[r2SCAN-D4//ωB97X-D3(BJ)] gas-phase dissociative electron attachment e⁻ + Hf(NH2)3(NMe2) → Hf(NH2)2(NMe2)⁻ + NH2 (remark: not checked against measurements): thermochemical onset at 0 K = 4.24 eV
[PBE0-D3(BJ)//ωB97X-D3(BJ)] dissociation of an isolated SiH₃Br molecule into SiH₃ and Br⁻ upon capture of a free electron (remark: not checked against measurements): thermochemical onset at 0 K = 0.59 eV